Calculated properties

At the DFT (r2SCAN) level, ordered Ga$_{2}$SnTe$_{0.5}$S$_{0.5}$ (space group I-4) shows an atomic volume of 27.4 A^3/atom. At the B3PW91 level, CsK2InCl6 (space group R3) shows a calculated energy band gap of 5.44 eV. At the MACE-MPA-0 (machine-learned potential) level, ScMnPb (space group P6$_{3}$/mmc) shows an atomic volume of 20.8 A^3/atom. According to rVV10, YTiO (space group P4/nmm) has a C$_{33}$ of 229.4 GPa, a C$_{44}$ of 82.17 GPa, a Poisson's ratio (Voigt–Reuss–Hill average) of 0.275, a longitudinal sound speed in the polycrystalline material of 6.392 km s⁻¹, an aggregate shear-wave velocity V$_{S}$ of 3.560 km s⁻¹ and a Debye temperature (elastic) of 471.2 K. At the DFT (PBEsol) level, BeZnS$_{2}$ (space group Pmc2$_{1}$) shows a static dielectric constant of 8.2. At the hybrid DFT (HSE06) level, Cu (space group Fm-3m) (uniaxial strain ε = +1% along [001]) shows a mean density of states in a window of roughly ±0.2 eV centred on E$_{F}$ of 0.224 states/eV per atom and an average Fermi velocity of 14.53 10⁵ m/s. At the HSE06+BSE level, BaSbAsO$_{6}$ (space group P312) (at 8 GPa) shows a binding energy of the lowest zero-momentum exciton of 0.633 eV and a BSE refractive index at 589 nm of 1.920. At the PET-OMAD-S (machine-learned potential) level, Nb$_{4}$Pd (space group Fmmm) shows a ΔH$_{f}$ of -0.12 eV atom⁻¹. According to hybrid DFT (HSE06), CsLi2P (space group R-3m) has a calculated minimum direct band gap of 1.383 eV. At the PBE0-1/3 level, CsYCdBr6 (space group P312) shows a compression modulus of 12 GPa. At the HSE06@PBE level, K$_{4}$CdBi$_{2}$ (space group R-3m) shows a calculated minimum direct band gap of 0.950 eV. At the PET-OMAD-S (machine-learned potential) level, ordered GaAs$_{0.5}$Sb$_{0.5}$ (space group Pmm2) shows an arithmetic mean of the Voigt and Reuss shear moduli of 30.68 GPa, a Young's modulus (Voigt–Reuss–Hill average) of 77.52 GPa, a Poisson's ratio (Voigt–Reuss–Hill average) of 0.263, a Vickers hardness H$_{V}$ from an empirical formula of 4.633 GPa, a longitudinal sound speed in the polycrystalline material of 4.176 km s⁻¹ and an aggregate shear-wave velocity V$_{S}$ of 2.367 km s⁻¹. At the PET-OMat-S (machine-learned potential) level, MgMnCo$_{2}$ (space group P4/mmm) ((001) biaxial strain, ε = -1.5%) shows a min. optical phonon freq. at Γ (imag. as negative) of 192.3 cm^-1. At the hybrid DFT (HSE06) level, Ti$_{3}$O (space group R-3c) shows a min. optical phonon freq. at Γ (imag. as negative) of 166.7 cm^-1. At the DFT (PBEsol) level, YAsTe (space group P4/nmm) (same cell size and shape as ScAsTe) shows a nearest-neighbor distance averaged over all atoms of 2.864 Å and an Y-site bond length averaged over the 9 nearest neighbours of 2.946 Å. At the TPSS level, ordered In$_{0.5}$Al$_{0.5}$N (space group R3m) shows a calculated energy band gap of 0.49 eV. As measured, In0.5Al0.5N (alloy, wurtzite, P63mc) has an optical gap of 2.56 eV (film, sputtered on sapphire, degenerate n-type 10^20-10^21 cm-3, Burstein-Moss shifted).